First-principles data

tetragonal Ag₂BaSiTe₄ (I4̄2m, #121) by r2SCAN+rVV10 → heat of formation -0.61 eV per atom
Ba2S3 (Ibam) by r2SCAN+rVV10 → heat of formation -1.69 eV per atom
KAgCdAs4 (I-4m2) by r2SCAN meta-GGA → heat of formation -0.12 eV per atom
hexagonal barium titanium selenide (P6₃/mmc, #194) by rev-vdW-DF2 → heat of formation -1.56 eV per atom
LaAl2Si2 (P-3m1) by r2SCAN+rVV10 → heat of formation -0.46 eV per atom
InSnI3 (R-3) by r2SCAN+rVV10 → heat of formation -0.47 eV per atom
orthorhombic K₂ZnTe₂ (Ibam, #72) by r2SCAN+rVV10 → heat of formation -1.03 eV per atom
AgZnPS4 (I-4) by DFT (PBE) → heat of formation -0.38 eV per atom